First-principles data

Pb7S4Se3 (space group P1), Te_Se (site 2 of 3), site fraction 1/6
functional: PBEsol
energy of substitution: 0.72 eV

AsCaNSr2 (space group Imma), P_As, site fraction 1/8
functional: r²SCAN+SOC
energy of substitution: 0.36 eV

NbMoRu6 (space group P4/mmm), Zr substituting for Nb, 1 in 4
functional: HSE06
energy of substitution: -0.02 eV

4H-Ge (space group P63/mmc), Te substituting for Ge (site 2 of 2), 1 in 72
functional: r²SCAN+rVV10
remark: doubtful
energy of substitution: 1.64 eV

MoSSe3Ta (space group P3m1), Sb_S (next to 3 Mo), site fraction 1/6
functional: HSE06+D3(BJ)
energy of substitution: 2.32 eV

Bi2HgSn (space group Fm-3m), Al_Sn, site fraction 1/8
functional: r²SCAN+SOC
remark: doubtful
energy of substitution: 0.00 eV

B2NiTi2 (space group P4/mbm), Mn_Ni, site fraction 1/8
functional: HSE06
remark: doubtful: it includes the strain energy of another functional's geometry
energy of substitution: 1.44 eV

NNbO2Sr (space group P4mm), Y_Sr, site fraction 1/8
functional: optB88-vdW
remark: doubtful: it includes the strain energy of another functional's geometry
energy of substitution: -0.20 eV

stannite-type Cu2GeTe4Zn, Re_Ge, site fraction 1/5
functional: LDA
remark: doubtful: it includes the strain energy of another functional's geometry
energy of substitution: 2.68 eV

C3Hf4N4Zr3 (space group Cm), B_C (site 2 of 3), site fraction 1/9
functional: r²SCAN
energy of substitution: 1.07 eV

B2La5N4O2 (space group P-1), F_O, site fraction 1/4
functional: SevenNet-0 (machine-learned potential)
energy of substitution: 0.25 eV

GaPPd5 (space group P4/mmm), Al_Ga, site fraction 1/4
functional: BEEF-vdW
energy of substitution: -0.57 eV

1T-Se2Ti (space group P-3m1), Si_Se, site fraction 1/18
functional: rev-vdW-DF2
energy of substitution: 2.85 eV

As2Ga7PSb4 (space group Cm), S_As (site 2 of 2), site fraction 1/6
functional: r²SCAN+SOC
remark: doubtful: it includes the strain energy of another functional's geometry
energy of substitution: 0.24 eV

CSi (space group C2), Ga_Si (site 2 of 3), site fraction 1/15
functional: MACE-MPA-0 (machine-learned potential)
remark: doubtful: it relaxed to a cell whose proportions differ from the given one's by over 8%
energy of substitution: 0.29 eV

Al6PtRh5 (space group C2/m), Ga_Al (next to 6 Al, 1 Pt and 7 Rh), site fraction 1/18
functional: HSE06
remark: doubtful: it includes the strain energy of another functional's geometry
energy of substitution: 0.84 eV

Ag2CuTiS4 (space group I-42m), V substituting for Ti, 1 in 4
functional: SevenNet-l3i5 (machine-learned potential)
energy of substitution: 1.07 eV

L12 PtNi3 (space group Pm-3m), Hf substituting for Ni, 1 in 24
functional: PBEsol
remark: doubtful
energy of substitution: -2.01 eV

Cr4GeC2P (space group P-6m2), As substituting for P, 1 in 4
functional: MACE-MPA-0 (machine-learned potential)
energy of substitution: 0.57 eV

Y2PdAs2 (space group P63mc), Pt substituting for Pd, 1 in 8
functional: r²SCAN+rVV10
energy of substitution: -0.14 eV

β-Y2Si2O7 (space group C2/m), Cd substituting for Si, 1 in 6
functional: HSE06
energy of substitution: 11.43 eV

monoclinic O2Zr, Mg_Zr, site fraction 1/8
functional: r²SCAN-L
remark: doubtful: it includes the strain energy of another functional's geometry
energy of substitution: 7.43 eV

Bi2O2Te (space group I4/mmm), Rh_Bi, site fraction 1/10
functional: HSE06
energy of substitution: 1.14 eV

L12 Pd3Sn (space group Pm-3m), Ru substituting for Sn, 1 in 8
functional: MS1
remark: doubtful: it includes the strain energy of another functional's geometry
energy of substitution: 3.41 eV